{"formula": "orthorhombic ordered Hg0.5Zn0.5S0.5Te0.5", "sg": "I212121, orthorhombic", "case": "uniaxial strain ∥ [001]: +0.75%", "xc": "Stillinger-Weber (force field)", "V/N [Å3/atom]": 26.5}